Calculated properties

ordered Ge$_{0.5}$Si$_{2.5}$C in R3m, -1% isotropic strain within the (0001) plane by PET-OMat-S (machine-learned potential) => atomic volume 15.0 Å^3/atom